Compound; Space group; System; Theory; Remark; net spin moment [μ_B/atom]
Fe7Si; I4/mmm; -; HSE06; -; 2.31
Fe-Pt-Ni compound Fe₂Pt₃Ni; P4/mmm; -; PBEsol; -; 1.19
Ru-Co compound Ru₂Co₃; -; slab cut parallel to the (001) plane, film thickness ~13 Å, {110}-oriented with respect to the parent cubic axes, Ir in place of the outermost Ru; PBEsol+SOC; -; 0.95
Tl₂ReBr₆ (thallium rhenium bromide); C2/m; -; rVV10; not the ground state; 0.33